orthorhombic B6Nb5 (Cmmm) (+1% biaxial strain in the (001) plane) was studied in r2SCAN meta-GGA, where its maximum distance from Nb to its first-shell neighbors equals 2.608 Å and its out-of-plane strain ε⊥ for the (001) orientation equals -0.639 %.